Simulation summary

At the harmonic transition-state theory on RPBE//rev-vdW-DF2 level, the reaction Ru(CO)4* → Ru(CO)3* + CO* on Ru/Si-terminated CsCl-type RuSi(110) precovered with 6.2 CH3 per nm² (surface cell area 0.97 nm²) (remark: the surface itself rearranges; the layer rearranges into a higher form than its reference, and a lower one may exist; no saddle, as the path falls straight to the products; may be too fast, as any rise to the separated fragments isn't counted) shows a log10 of the reaction probability per collision from the gas (300 °C, if the layer doesn't block it) of -7.0.
At the DD-RSH-CAM level, N on S's site in zinc-blende ZnS (space group F-43m) (remark: not converged with the cell's size; a lower state may be missing; this method missed its lab check) shows a transition level above valence band (+2/0) of 0.48 eV, a transition level below conduction band (+2/0) of 3.61 eV, a transition level above valence band (0/-1) of 0.79 eV and a transition level below conduction band (0/-1) of 3.30 eV.
At the HSE06 level, a defect pair of magnesium on the silicon site and magnesium on the silicon site in 4H-CSi (4H polytype, charge +1, spin 5/2, on the hexagonal site of Si and the quasi-cubic site of Si, about Cs symmetry, nucleus: Mg with 4 C at 2.08 to 2.13 Å, part of the defect, 2.08 Å from the atom with the most spin, mean of 2 alike) (remark: the isotropic part lacks core polarization) shows a principal ²⁵Mg hyperfine value (smallest in size) of 4.41 MHz, a principal ²⁵Mg hyperfine value (middle in size) of 4.82 MHz and a principal ²⁵Mg hyperfine value (largest in size) of 5.98 MHz.
At the r2SCAN+rVV10 level, a free-standing (10-10) film of hexagonal La2O3, space group P-3m1, 8 cation layers thick (clean slab, indexed to a 3.9 × 3.9 × 6.1 Å bulk cell) (remark: not checked against measurements) shows a mean bond length in cation layer 7 (counted from the face with the higher vacuum level) of 2.447 Å and a mean bond length in cation layer 8 (counted from the face with the higher vacuum level) of 2.383 Å.
According to PBEsol on HSE06 geometries, a Si dangling bond (backed by two Si and one O) (charge +1; 1.0 Å into the Si from the interface; nearest its centre are Si at 0.0 Å, O at 1.6 Å and Si at 2.3 Å) in a stack of HfSiO4 layer on the (001) surface of silicon (remark: atoms' shifts narrowly missed their lab check; one small model of the interface) has an initial-state Si 2p binding-energy shift caused by the defect (one atom 0.0 Å from the defect's centre) of 1.44 eV, an initial-state O 1s binding-energy shift caused by the defect (one atom 1.6 Å from the defect's centre) of 0.86 eV, an initial-state Si 2p binding-energy shift caused by the defect (mean over 2 atoms 2.3 Å from the defect's centre) of 0.71 eV, an initial-state Si 2p binding-energy shift caused by the defect (one atom 3.0 Å from the defect's centre) of 0.44 eV, an initial-state Si 2p binding-energy shift caused by the defect (one atom 3.2 Å from the defect's centre) of 0.55 eV and an initial-state Si 2p binding-energy shift caused by the defect (one atom 3.3 Å from the defect's centre) of 0.51 eV.
At the HISS level, an interstitial O atom close to the interface of amorphous HfO2 with single-layer WS2 (3.7 Å from interface 2 in a-HfO2, bonded to 2 Hf for q = 0 and to 4 Hf for q = -2) (remark: one site in one model; shallow levels aren't counted; includes a wider rearrangement of the stack; the defect moves or rebonds away from this site; its depth differs with its charge) shows a stable charge with the Fermi level at the VBM of monolayer WS2 of 0.00 e and a stable charge with the Fermi level at the CBM of monolayer WS2 of -2 e.
According to LAK with a full core hole on r2SCAN geometries, an O atom (neighbours Ga at 1.87 Å (which has 5 O), In at 2.03 Å (5 O), In at 2.03 Å (6 O)) in amorphous mixed oxide of indium, gallium and zinc in the atomic proportions 3:1:1 (quenched structure 7, no defects, broadening of 1 eV, energy axis shifted so the ZnO peak matches experiment) (remark: such values missed their lab check; a learned potential made the glass) has an onset of the O K-edge absorption (where the cross-section reaches 0.25 Mb) of 531.60 eV, a centroid of the O K-edge absorption (over 528 to 548 eV) of 538.86 eV, a peak energy of the O K-edge absorption (1st of 4 peaks) of 533.2 eV, a peak energy of the O K-edge absorption (2nd of 4 peaks) of 537.3 eV, a peak energy of the O K-edge absorption (3rd of 4 peaks) of 539.3 eV and a peak energy of the O K-edge absorption (4th of 4 peaks) of 546.5 eV.
At the r2SCAN level, a defect pair of an interstitial hydrogen atom and magnesium on the scandium site in cubic O3Sc2 (space group Ia-3) (0 charge state, on the scandium site with 6 oxygen neighbors between 2.08 and 2.16 Å) shows a Bader charge of O (mean over 2 atoms 3.5 Å from the defect's centre) of -1.38 e, a Bader charge of Sc (mean over 2 atoms 3.9 Å from the defect's centre) of 2.08 e and a Bader charge of O (one atom 3.9 Å from the defect's centre) of -1.39 e.